DFT results

formula & system & theory & remark & result \\
\hline
methylated a-SiO$_{2}$ representing SiOCH, with surface densities of 2.8 nm⁻² for Si-CH$_{3}$ and 1.4 nm⁻² for OH & reaction O-H* + TiBr4 → O-TiBr3* + HBr, supercell area 1.45 nm², p$_{gas}$ = 10 Pa & transition-state theory on ωB97M-V//r²SCAN+rVV10 & r2SCAN+rVV10 missed its lab check on sticking probabilities; one patch of a glass that a learned potential made; the slab may have a lower form & Arrhenius activation energy of the surface reaction starting from the adsorbed state at 250 °C 0.53 eV; log k (base 10, k in s⁻¹) for the surface reaction from the adsorbed state at 250 °C 7.8; log10(k$_{rev}$/s⁻¹) at 250 °C 4.8; decadic logarithm of the reaction probability per incident molecule at 250 °C -4.7 \\
bare Ru(0001) & reaction MoCl5 → MoCl4* + Cl* at a full inhibitor layer of butanethiol (bound by BuSH → C4H9S* + ½ H2; 5.7 per nm²), 1.57 nm² cell, gas at 10 Pa & transition-state theory on optB88-vdW//r²SCAN+rVV10 & not checked against measurements; each molecule is taken to wait as the bound ion; from a constrained structure, not a true saddle; its electronic state is in doubt; the adsorbed precursor is ionized, so this holds only at about one per cell; the inhibitors move aside, over an unknown barrier; the top may be a constrained point on the way into the layer; with estimated vibrations & Arrhenius activation energy of the surface reaction starting from the adsorbed state at 400 °C 2.69 eV; log k (base 10, k in s⁻¹) for the surface reaction from the adsorbed state at 400 °C -7.7 \\
clean Mo(110) surface & reaction [C5H7O2]* + Mo(NtBu)2(NMe2)2 → NMe2* + [C5H7O2]Mo(NtBu)2(NMe2)* (Mo(NtBu)2(NMe2)2 = bis(tert-butylimido)bis(dimethylamido)molybdenum) at a full inhibitor layer of acetylacetone (enol) (bound by Hacac → C5H7O2* + ½ H2; 3.3 per nm²), supercell area 1.54 nm², p$_{gas}$ = 10 Pa & transition-state theory on optB88-vdW//r²SCAN+rVV10 & not checked against measurements; from a constrained structure, not a true saddle; with estimated vibrations & Arrhenius activation energy of the surface reaction starting from the adsorbed state at 250 °C 4.51 eV; log k (base 10, k in s⁻¹) for the surface reaction from the adsorbed state at 250 °C -33.9; decadic logarithm of the reaction probability per incident molecule at 250 °C -45.1 \\
amorphous Si$_{3}$N$_{4}$ surface with 4.3 NH$_{2}$ nm⁻² and 4.3 NH nm⁻² & reaction [C5HF6O2]* + Mo(CO)6 → [C5HF6O2]Mo(CO)5* + CO at a full inhibitor layer of hexafluoroacetylacetone (enol) (bound by Hhfac + NH2* → C5HO2F6* + NH3; 1.7 per nm²), less one molecule per cell,, supercell area 1.16 nm², p$_{gas}$ = 10 Pa & transition-state theory on r²SCAN+rVV10 & not checked against measurements; its edge-sharing tetrahedra may be unusually reactive; one patch of a glass that a learned potential made; the slab has a lower form; with estimated vibrations & Arrhenius activation energy of the surface reaction starting from the adsorbed state at 250 °C 1.49 eV; log10 of the attempt frequency for reaction from the adsorbed state in s⁻¹ at 250 °C 13.0; log k (base 10, k in s⁻¹) for the surface reaction from the adsorbed state at 250 °C -1.3; log10(k$_{rev}$/s⁻¹) at 250 °C 8.4; decadic logarithm of the reaction probability per incident molecule at 250 °C -11.9 \\
clean TiN(100) & reaction [C2H3O2]* + RuCp2 → C5H5* + [C2H3O2]Ru(C5H5)* (RuCp2 = bis(cyclopentadienyl)ruthenium) at a full inhibitor layer of acetic acid (bound by AcOH → C2H3O2* + ½ H2; 5.6 per nm²), supercell area 1.78 nm², p$_{gas}$ = 10 Pa & transition-state theory on r²SCAN+rVV10 & not checked against measurements; from a constrained structure, not a true saddle; with estimated vibrations & Arrhenius activation energy of the surface reaction starting from the adsorbed state at 250 °C 3.94 eV; log10 of the attempt frequency for reaction from the adsorbed state in s⁻¹ at 250 °C 12.8; log k (base 10, k in s⁻¹) for the surface reaction from the adsorbed state at 250 °C -25.2; decadic logarithm of the reaction probability per incident molecule at 250 °C -37.3 \\
amorphous Al2O3 with 7.2 OH per nm² & reaction [C4H9O3P]H* + Hf(NMe2)4 → [C4H9O3P]Hf(NMe2)3* + HNMe2 (Hf(NMe2)4 = tetrakis(dimethylamido)hafnium) at a full inhibitor layer of butylphosphonic acid (bound by BuPO3H2 + OH* → PC4H10O3* + H2O; 5.4 per nm²), 1.11 nm² cell, gas at 10 Pa & transition-state theory on r²SCAN+rVV10 & not checked against measurements; from a constrained structure, not a true saddle; one patch of a glass that a learned potential made; the reference layer relaxed to a lower form; the slab has a lower form; the top may be a constrained point on the way into the layer; with estimated vibrations & Arrhenius activation energy of the surface reaction starting from the adsorbed state at 250 °C 1.08 eV; log10 of the attempt frequency for reaction from the adsorbed state in s⁻¹ at 250 °C 9.9; log k (base 10, k in s⁻¹) for the surface reaction from the adsorbed state at 250 °C -0.5; decadic logarithm of the reaction probability per incident molecule at 250 °C -14.3 \\
clean Co(0001) surface & reaction Hf(NMe2)4 → Hf(NMe2)3* + NMe2* (Hf(NMe2)4 = tetrakis(dimethylamido)hafnium) at a full inhibitor layer of butanethiol (bound by BuSH → C4H9S* + ½ H2; 6.1 per nm²), supercell area 1.47 nm², p$_{gas}$ = 10 Pa & transition-state theory on optB88-vdW//r²SCAN+rVV10 & not checked against measurements; a structure isn't fully relaxed; a surface atom is drawn up, over an unknown barrier; an inhibitor lifts off the surface, over an unknown barrier; from a constrained structure, not a true saddle; includes a rearrangement of the surface; the inhibitors move aside, over an unknown barrier; with estimated vibrations & Arrhenius activation energy of the surface reaction starting from the adsorbed state at 250 °C 4.38 eV; log k (base 10, k in s⁻¹) for the surface reaction from the adsorbed state at 250 °C -32.3; decadic logarithm of the reaction probability per incident molecule at 250 °C -45.8 \\
amorphous RuO$_{2}$ film on Ru(0001) bearing 3.8 OH/nm² (model of the native oxide on Ru) & reaction [C6H5N]H* + Hf(NMe2)4 → [C6H5N]Hf(NMe2)3* + HNMe2 (Hf(NMe2)4 = tetrakis(dimethylamido)hafnium) at a full inhibitor layer of aniline (bound by aniline + OH* → C6H6N* + H2O; 3.8 per nm²), less one molecule per cell,, supercell area 1.57 nm², p$_{gas}$ = 10 Pa & transition-state theory on rev-vdW-DF2//r²SCAN+rVV10 & not checked against measurements; its electronic state is in doubt; one patch of a glass that a learned potential made; with estimated vibrations & Arrhenius activation energy of the surface reaction starting from the adsorbed state at 250 °C 1.06 eV; log k (base 10, k in s⁻¹) for the surface reaction from the adsorbed state at 250 °C -0.2; log10(k$_{rev}$/s⁻¹) at 250 °C 2.2; decadic logarithm of the reaction probability per incident molecule at 250 °C -12.6 \\
AlN(0001), with NH2 on three in four of the top Al atoms and NH3 on the rest & reaction Ru(dmbd)(CO)3 → Ru(dmbd)(CO)2* + CO (Ru(dmbd)(CO)3 = tricarbonyl(2,3-dimethylbutadiene)ruthenium), 1.00 nm² cell, gas at 10 Pa & transition-state theory on rev-vdW-DF2//r²SCAN+rVV10 & this method missed its lab check on sticking probabilities; a lower path may exist; the polar slab has an unscreened field; the saddle may be that of another motion & Arrhenius activation energy of the surface reaction starting from the adsorbed state at 250 °C 1.83 eV; log k (base 10, k in s⁻¹) for the surface reaction from the adsorbed state at 250 °C -3.4; log10(k$_{rev}$/s⁻¹) at 250 °C 7.4; decadic logarithm of the reaction probability per incident molecule at 250 °C -17.0 \\
bare C54-TiSi2(001) & reaction HfCl4 → HfCl3* + Cl* at a full inhibitor layer of 3-hexyne (bound by hexyne → C6H9* + H*; 2.6 per nm²), less one molecule per cell,, 1.57 nm² cell, gas at 10 Pa & transition-state theory on r²SCAN+rVV10 & not checked against measurements; from a constrained structure, not a true saddle; the slab has a lower form; with estimated vibrations & Arrhenius activation energy of the surface reaction starting from the adsorbed state at 250 °C 1.05 eV; log10 of the attempt frequency for reaction from the adsorbed state in s⁻¹ at 250 °C 13.1; log k (base 10, k in s⁻¹) for the surface reaction from the adsorbed state at 250 °C 3.0; log10(k$_{rev}$/s⁻¹) at 250 °C 8.2; log10 of the forward turnover frequency in s⁻¹ at 250 °C, neglecting the reverse reaction 3.0 \\
(0001) surface of wurtzite CoO bearing 5.7 bridging OH groups per square nanometre, representing cobalt native oxide & reaction MoOF4 → MoOF3* + F*, supercell area 1.40 nm², p$_{gas}$ = 10 Pa & transition-state theory on rev-vdW-DF2//r²SCAN+rVV10 & this method missed its lab check on sticking probabilities; a higher saddle may lie on the way; includes a rearrangement of the surface; other bonds change too; this method nearly closes the oxide's gap & Arrhenius activation energy of the surface reaction starting from the adsorbed state at 250 °C 0.65 eV; log k (base 10, k in s⁻¹) for the surface reaction from the adsorbed state at 250 °C 6.7; log10 of the forward turnover frequency in s⁻¹ at 250 °C, neglecting the reverse reaction 4.2 \\
amorphous Si2N2O with 1.7 NH2, 3.4 OH and 3.4 NH per nm² & reaction PH3 → PH2* + H* (with the H going to the surface's N or O, opening one of the surface's Si-N bonds), 1.18 nm² cell, gas at 10 Pa & transition-state theory on rev-vdW-DF2//r²SCAN+rVV10 & this method missed its lab check on sticking probabilities; its edge-sharing tetrahedra may be unusually reactive; one patch of a glass that a learned potential made; the slab has a lower form & Arrhenius activation energy of the surface reaction starting from the adsorbed state at 250 °C 1.81 eV; log k (base 10, k in s⁻¹) for the surface reaction from the adsorbed state at 250 °C -6.3; log10(k$_{rev}$/s⁻¹) at 250 °C 0.6; log10 of the forward turnover frequency in s⁻¹ at 250 °C, neglecting the reverse reaction -14.3 \\
amorphous TiO$_{2}$ surface bearing 4.1 OH groups per nm² & reaction MoCl5 → MoCl4* + Cl* at a full inhibitor layer of acetic acid (bound by AcOH + OH* → C2H3O2* + H2O; 4.1 per nm²), supercell area 1.46 nm², p$_{gas}$ = 10 Pa & transition-state theory on r²SCAN+rVV10 & not checked against measurements; one patch of a glass that a learned potential made; with estimated vibrations & Arrhenius activation energy of the surface reaction starting from the adsorbed state at 400 °C 0.66 eV; log10 of the attempt frequency for reaction from the adsorbed state in s⁻¹ at 400 °C 13.2; log k (base 10, k in s⁻¹) for the surface reaction from the adsorbed state at 400 °C 8.2; log10(k$_{rev}$/s⁻¹) at 400 °C 10.9; log10 of the forward turnover frequency in s⁻¹ at 400 °C, neglecting the reverse reaction 1.5 \\
amorphous InGaZnO$_{4}$ surface bearing 6.9 OH groups per nm² & reaction O-H* + HfCl4 → O-HfCl3* + HCl at a full inhibitor layer of butanethiol (bound by BuSH + OH* → C4H9S* + H2O; 5.2 per nm²), less one molecule per cell,, supercell area 1.16 nm², p$_{gas}$ = 10 Pa & transition-state theory on rev-vdW-DF2//r²SCAN+rVV10 & not checked against measurements; from a constrained structure, not a true saddle; one patch of a glass that a learned potential made; the slab has a lower form; the true top may be higher; with estimated vibrations & Arrhenius activation energy of the surface reaction starting from the adsorbed state at 250 °C 0.65 eV; log k (base 10, k in s⁻¹) for the surface reaction from the adsorbed state at 250 °C 6.8; decadic logarithm of the reaction probability per incident molecule at 250 °C -5.9 \\
clean Cu(111) surface & reaction RuO4 → RuO3* + O* at a full inhibitor layer of 2,2,6,6-tetramethyl-3,5-heptanedione (enol) (bound by Hthd → C11H19O2* + ½ H2; 1.3 per nm²), less one molecule per cell,, supercell area 1.48 nm², p$_{gas}$ = 10 Pa & transition-state theory on r²SCAN+rVV10 & not checked against measurements; the inhibitors move aside, over an unknown barrier; with estimated vibrations & Arrhenius activation energy of the surface reaction starting from the adsorbed state at 250 °C 0.88 eV; log10 of the attempt frequency for reaction from the adsorbed state in s⁻¹ at 250 °C 13.2; log k (base 10, k in s⁻¹) for the surface reaction from the adsorbed state at 250 °C 4.7; log10(k$_{rev}$/s⁻¹) at 250 °C 9.5; log10 of the forward turnover frequency in s⁻¹ at 250 °C, neglecting the reverse reaction 4.1 \\
clean W(110) surface & reaction HfI4 → HfI3* + I* at a full inhibitor layer of ethanol (bound by EtOH → C2H5O* + ½ H2; 6.7 per nm²), less one molecule per cell,, supercell area 1.48 nm², p$_{gas}$ = 10 Pa & transition-state theory on optB88-vdW//r²SCAN+rVV10 & not checked against measurements; a lower path may exist; from a constrained structure, not a true saddle; the inhibitors move aside, over an unknown barrier; the reference layer relaxed to a lower form; the top may be a constrained point on the way into the layer; with estimated vibrations & Arrhenius activation energy of the surface reaction starting from the adsorbed state at 250 °C 0.78 eV; log k (base 10, k in s⁻¹) for the surface reaction from the adsorbed state at 250 °C 5.4; log10(k$_{rev}$/s⁻¹) at 250 °C 12.4; log10 of the forward turnover frequency in s⁻¹ at 250 °C, neglecting the reverse reaction -3.3 \\